First-principles data

Task: estimate the r2SCAN+rVV10 result for the etch step (*O)SiF3 + HF(g) + H2O(g) → *OH + H2O(g) + SiF4(g) (HF breaking the last Si-O back bond, with H2O as the proton's relay; once the site has reacted with 2 HF) on α-cristobalite SiO2(101) with a surface fluorine density of 4.9 nm⁻² (1.63 nm² slab model).
Answer: highest occupied level of the slab (before the step, relative to vacuum) -9.17 eV, lowest unoccupied level of the slab (before the step, relative to vacuum) -2.26 eV, highest occupied level of the slab (after the step, with any gaseous product gone, relative to vacuum) -8.86 eV and lowest unoccupied level of the slab (after the step, with any gaseous product gone, relative to vacuum) -2.09 eV

Task: estimate the r2SCAN+rVV10 result for initially bare Si(100), with buckled dimers (p(2×2)), after adsorbing 5.1 HCl per nm² (1.18 nm² cell) (remark: a rebuilt layer, which a real surface needn't reach; this method missed its lab check on level shifts).
Answer: highest occupied level of the slab (relative to vacuum) -6.04 eV and lowest unoccupied level of the slab (relative to vacuum) -4.63 eV